DFT results

Within r²SCAN-L, MgGa2Se4 (P-42m) is found to have a formation energy per atom of -0.87 eV/atom.
Within PET-OMAD-S (machine-learned potential), ScInAl2N4 (I-4) is found to have a formation energy per atom of -1.14 eV/atom.
Within PET-OMat-S (machine-learned potential), Ag3Mo (No. 47) is found to have a formation energy per atom of 0.44 eV/atom.
Within r²SCAN+SOC, CuPt3Ca2 (No. 166) is found to have a formation energy per atom of -0.86 eV/atom.
BiLi3S4 (No. 121) was studied in PET-OMAD-S (machine-learned potential), where its formation energy per atom equals -0.74 eV/atom.
Within r²SCAN+rVV10+SOC, ordered InSe0.25S0.75 (No. 8) is found to have a formation energy per atom of -0.72 eV/atom.
Al2Fe7 (No. 164) was studied in PBEsol, where its formation energy per atom equals -0.18 eV/atom.
In2N (No. 141) was studied in PET-OMat-S (machine-learned potential), where its formation energy per atom equals 0.41 eV/atom.
Within PBEsol, SnVTi2 (No. 40) is found to have a formation energy per atom of -0.24 eV/atom.
Cu2HgSiSe4 (I-42m) was studied in PET-MAD-S 1.6 (machine-learned potential), where its formation energy per atom equals -0.35 eV/atom.
GaO (No. 71) was studied in SCAN, where its formation energy per atom equals -1.70 eV/atom.
ZnAg4La (No. 65) was studied in PBEsol, where its formation energy per atom equals -0.21 eV/atom.
AlCu2Pd (No. 216) was studied in BEEF-vdW, where its formation energy per atom equals -0.37 eV/atom.
Within AM05, HfCuAl (P4/nmm) is found to have a formation energy per atom of -0.25 eV/atom.
Within MS2, Sc2PtO2 (I4/mmm) (remark: doubtful: it includes the strain energy of another functional's geometry) is found to have a formation energy per atom of -2.55 eV/atom.
ordered Sn0.5Si0.125Ge0.375 (No. 156) was studied in HSE06, where its formation energy per atom equals 0.07 eV/atom.
GaZnZr2Sc4C2 (No. 139) was studied in PBEsol, where its formation energy per atom equals -0.59 eV/atom.
Th2NBiO (No. 156) was studied in LDA, where its formation energy per atom equals -2.23 eV/atom.
Within vdW-DF, SnCaCu2SSe3 (No. 8) (remark: doubtful: it includes the strain energy of another functional's geometry) is found to have a formation energy per atom of -0.68 eV/atom.
Within PET-MAD-S 1.6 (machine-learned potential), Zn2Mg2Cs4As3P (No. 42) is found to have a formation energy per atom of -0.68 eV/atom.
ordered Ba0.375Sr0.625Pb2 (No. 6) was studied in vdW-DF-C09 (remark: doubtful: it includes the strain energy of another functional's geometry), where its formation energy per atom equals -0.50 eV/atom.
ZrAl2ZnN4 (No. 6) was studied in PET-MAD-S 1.6+D3(BJ) (machine-learned potential), where its formation energy per atom equals -1.31 eV/atom.
Sc3LaO6 (No. 146) was studied in SevenNet-0 (machine-learned potential), where its formation energy per atom equals -3.53 eV/atom.
Within AM05, Bi3Sn2Hf4Sb3 (No. 42) is found to have a formation energy per atom of -0.25 eV/atom.